amorphous In-Zn mixed oxide with a molar In-to-Zn ratio of 1:5, O atom (neighbours Zn at 1.84 Å (which has 3 O), Zn at 1.96 Å (4 O), Zn at 1.99 Å (3 O), Zn at 2.03 Å (4 O); 1.88 Å from the defect) at an O vacancy (charge 0; the missing O was bonded to 1 In and 4 Zn; nearest metals Zn at 1.7 Å, Zn at 1.7 Å, In at 2.3 Å, Zn at 2.3 Å and Zn at 2.4 Å)
functional: LAK with a full core hole on r2SCAN geometries
remark: such values missed their lab check; a learned potential made the glass; it may ionize in a larger cell
O K-edge onset energy relative to that of the same atom in the defect-free cell: -0.32 eV
E_centroid(with defect) − E_centroid(without defect) for the same atom's O K-edge absorption: 0.27 eV

bare (001) surface of monoclinic HfO2, C atom (bonded to O and Mo; one of 5 alike) of intact adsorbed Mo(CO)6, coverage 0.95 per nm²
functional: HSE06 ΔSCF on r2SCAN+rVV10 geometries
remark: not checked against measurements; the surface is metastable, as it has a lower form; a bond of the surface opens
core-level C 1s binding-energy shift relative to C bonded to O and Mo in gaseous hexacarbonylmolybdenum: -1.36 eV

IrSi (No. 62), interstitial Ge atom
functional: PBEsol on r2SCAN geometries
remark: not checked against measurements; a lower, disordered structure isn't counted; it pushes an atom of Si off its site
Ge defect formation energy (reference: elemental bulk Ge): 2.48 eV

α-cristobalite SiO2(101) surface with 4.9 single silanol groups per nm², band of the Si-O stretch of OH bonded to Si (mixed with the bend of OH bonded to Si; motion of the slab's own bonds; the lower in wavenumber of 2 such; one mode per cell) at the reacting site before the step O-MoCl4* + H2O → O-MoCl3(OH)* + HCl (earlier: MoCl5 binds at O-H and loses Cl as HCl), 1.6 nm² cell
functional: rev-vdW-DF2
remark: not checked against measurements
IR intensity per cell from the dynamic dipole normal to the surface: 17 km/mol

C2H5 adsorbed on Mo(110) precovered with 2.7 CH2CHCH2 per nm², 1.12 nm² cell
functional: rev-vdW-DF2
d_min(C–Mo), adsorbate C to surface Mo: 2.28 Å
d_min(H–Mo), adsorbate H to surface Mo: 2.11 Å
r_max(C–H), adsorbate-internal bonds: 1.15 Å
carbon–carbon bond length in the adsorbate: 1.53 Å

Si(111) surface with each topmost Si atom bonded to one H atom, etch step (*Si)Si(OH)3 + H(g) → *Si• + SiH(OH)3(g) (H• breaking the last Si-Si back bond), 1.15 nm² cell
functional: HSE06-D3(BJ)//r2SCAN+rVV10 with a ωB97M-V cluster correction
remark: r2SCAN+rVV10 missed its lab check on barriers; a lower path may exist; a state is metallic, and so sensitive to the k-mesh; its electronic state is in doubt; semilocal DFT tends to lower or remove radicals' barriers
ETS (relative to separated reactants): 0.93 eV

S/W(110) with 7.1 S atoms nm⁻² adsorbed on the originally clean surface, 0.85 nm² cell
functional: rev-vdW-DF2//r2SCAN+rVV10
remark: r2SCAN+rVV10 missed its lab check on level shifts
work function: 5.02 eV
modification-induced work function change, ΔΦ: 0.03 eV

Si2H6* → SiH3SiH2* + H* step on an Rh(111) slab with 2.5 Me-amd per nm² already adsorbed, 1.57 nm² cell, Me-amd: N,N'-dimethylacetamidinate
functional: harmonic transition-state theory on rev-vdW-DF2
remark: this method missed its lab check on clean surfaces' barriers; the saddle has no imaginary mode on a rigid slab; the saddle is mainly another motion than the bond's breaking; further bonds break past the saddle
log₁₀ of the reaction probability per gas-surface collision at 300 °C, without blocking by the layer: -3.3

monoclinic (P21/c) Hf0.5Zr0.5O2 with Y on 6.25% of the cation sites and W on 3.12% of the cation sites, stress-free, one quasi-random Zr15Hf14Y2WO64 cell
functional: r2SCAN+rVV10
remark: not checked against measurements
mean optical dielectric constant: 4.77

N_O with added H near the a-HfO2/a-In3GaZn2O8 interface, 2.6 Å into the amorphous In3GaZn2O8 from interface 1
functional: r²SCAN
remark: one site in one model; not checked against measurements
binding energy (positive if bound) relative to interstitial H 6.3 Å into the amorphous In3GaZn2O8, Fermi level at the CBM of amorphous In3GaZn2O8: 0.86 eV

surface reaction RuCl2(CO)3(ads) + Si(ads) → RuCl(CO)3(ads) + SiCl(ads) on Ru(0001) bearing 12.6 preadsorbed Si per nm², 1.59 nm² cell
functional: rev-vdW-DF2
remark: this method missed its lab check on clean surfaces' barriers; the surface itself rearranges; an adsorbed state may be short-lived; it may split as it lands; the layer has a lower arrangement that the search missed; the barrier may be far too high, as the path may not begin at the reactant's lowest pose; the search may have missed a lower arrangement of the layer
reaction barrier referenced to the separately adsorbed reactants: 0.89 eV

wurtzite GaN (P63mc), Li on Ga's site next to Si on Ga's site, charge +1, spin 1, about C1 symmetry, nucleus: Ga with 4 N at 1.92 to 1.98 Å, 1.94 Å from the atom with the most spin
functional: PBEsol on HSE06 geometries
nuclear quadrupole coupling constant (NQCC) of gallium-69: -14.0 MHz
atomic spin population (Voronoi partitioning): -0.001 electrons

rutile SnO2, Zn–Ta complex (Zn_Sn–Ta_Sn), charge +1, spin 1, about C1 symmetry, nucleus: Ta with 6 O at 1.86 to 2.09 Å, part of the defect, 4.9 Å from the atom with the most spin
functional: DD-PBE0 on HSE06 geometries
atomic spin population (Voronoi partitioning): -0.002 electrons

the aqueous cleavage of the Ge-O bond of GeF3-OSi(OH)3 (a cluster model of a silicate of Ge) by H3PO4, 3 further explicit waters, etchant at 1 mol/L, associative path
functional: ωB97M-V/SMD//B3LYP-D4
remark: this method missed its lab check; no saddle was found, so a constrained structure stands in for it
relative Gibbs energy of TS1 (Ge-O formation, 25 °C, separated reactants taken as zero): 13.9 kJ/mol

amorphous Ga2O3, Ga atom (bonded to 5 O; 2.82 Å from the defect) at an O vacancy (charge +2; the missing O was bonded to 3 Ga; nearest metals Ga at 1.7 Å, Ga at 2.1 Å, Ga at 2.8 Å, Ga at 3.1 Å and Ga at 3.6 Å)
functional: HSE06 on r2SCAN geometries
remark: such values missed their lab check; a learned potential made the glass; includes a lasting rearrangement of the glass; the sign means little, as η is near 1
⁷¹Ga QCC (C_Q): 34.0 MHz

SiBr2 on the Mo/Si-terminated (110) surface of tetragonal MoSi2
functional: rev-vdW-DF2
remark: some starts fell apart, so it may be short-lived
ΔZPE of adsorption: 0.02 eV
net atoms-in-molecules (AIM) charge of the adsorbate: -0.56 e
ΔΦ upon adsorption (1 adsorbate per 1.25 nm²): 0.45 eV
highest harmonic vibrational frequency of the adsorbate: 286 cm⁻¹

formation of TiSi2(s), 6 HCl(g) and 4 HF(g) from TiF4(g), Si2Cl6(g) and 5 H2(g)
functional: optB88-vdW//rev-vdW-DF2
remark: this method missed its lab check, putting depositions too far uphill
E_elec(products) − E_elec(reactants): 9.20 eV
ΔG at 200 °C with each gas at 1 bar: 7.30 eV
ΔG at 300 °C with each gas at 1 bar: 6.85 eV
ΔG at 400 °C with each gas at 1 bar: 6.41 eV

bixbyite Y2O3, Zr incorporated on the Y sublattice, on the Y site with 6 O neighbours at a mean 2.28 Å, net spin 0 μB at charge +1 and 1 μB at charge 0, in a metastable form at charge +1
functional: DD-r2SCAN
remark: the host also self-traps holes; such values missed their lab check
vertical emission energy for radiative hole capture at charge state 0: 4.49 eV

single layer of NbOI2-type NbOBr2, at +2% strain along the metal-oxygen chain axis with the other axis held, relaxed from a polar start
functional: GGA-PBEsol
remark: not checked against measurements
metal-oxygen chain-axis lattice constant: 3.941 Å
lattice vector length along the halogen-bridged axis: 6.966 Å
geometric thickness (between the outermost planes of atomic centers): 4.15 Å
metal dimerization Δ = d_long − d_short of the M–M distances across the halogen bridges: 0.964 Å
in-plane polarization P_2D: 186 pC/m
cation effective charge over the full polar displacement: 9.4 e

alpha-quartz GeO2, Au incorporated on the Ge sublattice, with the pure elements as reservoirs
functional: HSE
remark: not converged with the cell's size; not checked against measurements
E_form at the VBM (q = +3): 4.63 eV
E_form at the VBM (q = +2): 5.55 eV

Si-O acid hydrolysis of Si(OH)2F-OH by H3O⁺(aq), 3 further explicit waters, etchant at 1 mol/L, associative path
functional: ωB97M-V/SMD//B3LYP-D4
remark: this method missed its lab check; probably too high, as the hydronium must stay beside the bond
gas-phase ΔEel part of the activation Gibbs energy at 25 °C: -31.7 kJ/mol
solvation contribution to the Gibbs free energy of activation (implicit solvent, 25 °C): 17.7 kJ/mol
ΔZPE‡ at 25 °C: 17.3 kJ/mol
thermal enthalpy contribution to ΔG‡ at 25 °C: -6.3 kJ/mol
−TΔ‡S (25 °C): 65.2 kJ/mol

bare (-111) surface of monoclinic ZrO2, C atom (bonded to 2 H and 2 C) of intact adsorbed EtCOOH, coverage 0.75 per nm²
functional: r2SCAN+rVV10
remark: at best metastable, as a reacted form is lower; a bond of the surface opens
C-H bond distance: 1.09 Å
length of the shortest carbon–carbon bond: 1.51 Å
maximum bond distance r_max(C–C): 1.52 Å
height relative to the topmost heavy atom of the surface before adsorption: 2.4 Å

gas-phase abstraction Si(CH3)3(N(CH3)2) + CF3 → Si(CH2)(CH3)2(N(CH3)2) + CHF3
functional: ωB97X-D3(BJ)
newly formed C–H bond distance in product 2: 1.10 Å
MBO(C–H) for the new bond in the second product: 0.99
Hirshfeld charge on C in the second product: 0.21 e

an O vacancy near the interface of amorphous Al2O3 on ZnO(11-20), 2.3 Å into the ZnO from interface 1, total charge +2, reaction: H in the O vacancy + H on a nearby anion → the vacancy + H2
functional: r²SCAN
remark: one path at one site in one model; the H2 is bound to the site; the end is hardly a minimum; only H's modes are counted, with one too many at the saddle; not checked against measurements
zero-point energy of the transition state minus that of the reactant state, with hydrogen: -0.096 eV
zero-point correction to the forward migration or reaction barrier for ²H: -0.068 eV
zero-point correction to the reverse barrier with hydrogen: -0.004 eV
change in reverse barrier height due to zero-point energy, D case: -0.003 eV
ZPE correction to ΔE_rxn with ordinary hydrogen (protium): -0.092 eV
reaction-energy shift from zero-point motion for ²H: -0.065 eV